We ran r²SCAN+rVV10 on VSeS3 (P-1) and found that its average electron effective mass is 1.53 mₑ.

When Cs4BaAs2 (P42/mcm) is calculated with r²SCAN+rVV10, the average electron effective mass is 0.27 mₑ.

When Bi2O2S (Pnnm) is calculated with r²SCAN+rVV10, the average electron effective mass is 0.22 mₑ.

When CrSBr (Pmmn) is calculated with r²SCAN+rVV10, the average electron effective mass is 0.67 mₑ.